Formula  Space group  Functional  Tuned share of exact exchange at short range [%]  Spread of the Wannier function that it's tuned on [Å²]
ScYH2O2  P-4m2  an optimally tuned hybrid (PBE-based)  38.2  1.48